Computed values

At the hybrid DFT (HSE06) level, Ga3RhCa (I4mm, tetragonal) shows a density of states within about 0.2 eV of the Fermi level of 0.442 states/eV per atom. According to AM05, AlGa2Rh3 (P4/mmm, tetragonal) has a density of states within about 0.2 eV of the Fermi level of 0.385 states/eV per atom. At the DFT-LDA level, NiMgO2 (I41/amd, tetragonal) (under biaxial strain of -1% in the (001) plane) (remark: not the ground state) shows a density of states within about 0.2 eV of the Fermi level of 0.438 states/eV per atom, a spin polarisation near the Fermi level of 7.63 % and a largest spin moment on one atom of 0.772 μB. At the SOGGA11 level, Ag5Sc (P-62m, hexagonal) shows a density of states within about 0.2 eV of the Fermi level of 0.578 states/eV per atom.